Computed values

With r²SCAN, we obtain for the (100) surface of ScPdZn in Cmcm (8.5 Å film) a density of states within about 0.2 eV of the Fermi level of 0.671 states/eV per atom.

Calculations on monoclinic Cu<sub>2</sub>Ni<sub>5</sub>Co in Pm, monoclinic with GGA-PBEsol yield a volume of 10.6 Å³ per atom.